First-principles data

1. thortveitite-type Mn2P2O7(110) surface, terminated by 2 O over Mn, from the bulk band edges: r2SCAN+U CBM depth below vacuum 2.06 eV
2. CuBS2 (P21), (10-1) surface, ending in B over S: r2SCAN meta-GGA Δz of surface B (positive away from the slab center) -0.35 Å
3. DyAl3Cl12 (No. 151), Mg on the Dy site, growth conditions giving the lowest defect formation energy: r2SCAN+rVV10 with HSE06 band edges ΔHf (EF = E_VBM + Eg/2) 0.33 eV
4. hexagonal GaN, W on the Ga site: HSE06 hybrid DFT (remark: further charges may be stable) (3+/2+) charge transition level above the VBM 1.44 eV, (3+/2+) charge transition level below the CBM 1.76 eV, (2+/+) charge transition level above the VBM 1.90 eV, (2+/+) charge transition level below the CBM 1.29 eV
5. Tl2PbS2 (No. 164): r2SCAN+rVV10 energy of exfoliation 22.5 meV Å⁻², E_exf 67 meV atom⁻¹, exfoliation energy relative to a lower-energy bulk stacking 22.8 meV Å⁻²
6. UH12C8O6(011) surface (No. 2), terminated by H over C and 2 H, from the bulk band edges: r2SCAN+rVV10 CBM depth below vacuum 4.39 eV
7. GdCo3 (R-3m): r2SCAN meta-GGA calculated energy gap 0.00 eV
8. Ge(SeO3)2 (No. 205), Ga on the Ge site: r2SCAN with HSE06 band edges E_ZPL (electron capture, initial charge 0) 3.93 eV, Franck–Condon shift for electron capture at charge 0 1.03 eV, average phonon energy ⟨ħω⟩ for electron trapping at a defect of charge 0 62 meV, lower bound to the Huang-Rhys S factor for electron capture at a centre in charge state 0 16.7, classical barrier for electron capture by multiphonon emission at a center of charge 0 2.04 eV, emission maximum assuming radiative electron capture by a center of charge 0 2.90 eV